DFT results

P on Si's site with added H near the interface of nitrided SiO2 on the polar faces of 4H-SiC, 5.8 Å into the 4H-SiC from interface 1, the Si face, (0001), of 4H-SiC against nitrided SiO2 / HSE06 (remark: one site in one model; the passivant doesn't stay bonded at the defect; not checked against measurements) / energy gained by moving H from an interstitial site 4.9 Å into 4H-SiC to the bound site, EF at the valence-band edge of 4H-SiC -0.36 eV